Calculated properties

At the TASK on r²SCAN geometries level, 4H-SiC (P63mc) with B on 2.08% of the C sites (1.0×10²¹ cm⁻³) (periodic array of neutral dopants, site beside 4 Si (quasi-cubic), at the undoped r2SCAN lattice, site symmetry 3m, no spin-orbit coupling) (remark: not checked against measurements; another form is close in energy, and other methods may prefer it) shows a B contribution to the conduction band minimum of 0.7 % and a CBM exchange splitting ΔE_ex (minority − majority) of 0.003 eV.